When an In atom (bonded to 5 O; 2.72 Å from the defect) at an O vacancy (charge 0; the missing O was bonded to 4 In; nearest metals In at 1.8 Å, In at 2.1 Å, In at 2.3 Å, In at 2.7 Å and Ga at 3.7 Å) in amorphous ternary oxide containing indium and gallium in a mole ratio of 2 to 1 is calculated with HSE06 on r2SCAN geometries (remark: such values missed their lab check, which had only other elements; a learned potential made the glass), the QCC C_Q for In-115 is -409 MHz. When an In atom (bonded to 6 O at 2.09 to 2.53 Å) in a-In2O3 (non-defective cell, melt-quench realization 6) is calculated with HSE06 on r2SCAN geometries (remark: such values missed their lab check, which had only other elements; a learned potential made the glass), the QCC C_Q for In-115 is 344 MHz. When an In atom (bonded to 6 O; 3.90 Å from the defect) at an O vacancy holding one H (charge -1; as H on metal; the missing O was bonded to 2 In and 2 Zn; nearest metals Zn at 2.1 Å, Zn at 2.2 Å, In at 2.5 Å, In at 2.5 Å and In at 3.2 Å) in amorphous ternary oxide containing indium and zinc in a mole ratio of 2 to 1 is calculated with DFT-r2SCAN (remark: such values missed their lab check, which had only other elements; a learned potential made the glass; the structure isn't a minimum in HSE06; it may ionize in a larger cell; metals trap two of the electrons, and in HSE06 such forms are almost never as stable as charge +1; includes a lasting rearrangement of the glass), the QCC C_Q for In-115 is 185 MHz and the electric field gradient asymmetry parameter is 0.47.